First-principles data

Formula	Space group	System	Functional	Result
orthorhombic europium dihydride (EuH2)	Pnma, no. 62	(100) surface plane	RPBE	ΔE_H (RPBE) -0.15 eV
rhombohedral magnesium sulphite (MgSO3)	R-3, no. 148	-	r2SCAN	K0 79 GPa
CaAg8Zn4	I4/mmm	neutral Ca vacancy, Ca-rich	r2SCAN	E_form 2.9 eV
Ga3AlP4	I-42m	-	HSE06	calculated band gap 2.3 eV